DFT results

With r2SCAN, we obtain for ZrTiAg (space group I4mm) a lowest optical phonon frequency at Γ (imaginary shown as negative) of 122.1 1/cm.